Computed values

According to r²SCAN+U, YNi2SbO6 (#146) has a hole mass (in the ab plane) of 8.2 m_e and a hole mass (along c) of 6.1 m_e.
According to r²SCAN+rVV10, C4H12Cu3N20 (#2) has a hole mass (at 3° from a) of 5.8 m_e and a hole mass (at 16° from [111]) of 49 m_e.
According to r²SCAN+rVV10, Ca2InCl5 (Cmcm) has a hole mass (along a) of 0.75 m_e and a hole mass (along c) of 22 m_e.
At the r²SCAN+rVV10 level, C10H12BrNO3 (#4) shows a hole mass (at 10° from the normal to the ab plane) of 7.2 m_e, a hole mass (along b) of 13 m_e and a hole mass (at 10° from a) of 22 m_e.
At the r²SCAN+rVV10 level, Cs4TiS4 (P42/nmc) shows a hole mass (in the ab plane) of 2.4 m_e and a hole mass (along c) of 1.9 m_e.
According to r²SCAN+rVV10, Rb2SiS3 (#12) has a hole mass (along b) of 3.7 m_e, a hole mass (at 4° from the normal to the bc plane) of 4.7 m_e and a hole mass (at 4° from c) of 5.2 m_e.
According to r²SCAN+U, Ba2W3O10 (C2/m) has a hole mass (along b) of 0.79 m_e and a hole mass (at 6° from a) of 23 m_e.
According to r2SCAN meta-GGA, tantalum orthoborate (#141) has a hole mass (in the ab plane) of 1.6 m_e and a hole mass (along c) of 4.6 m_e.